First-principles data

Calculations on TiNi₆Si (space group Fm-3m) with the RPA on formation and cohesion (on r2SCAN's orbitals) yield an atomisation energy per atom within the random phase approximation (RPA) of 4.66 eV atom⁻¹.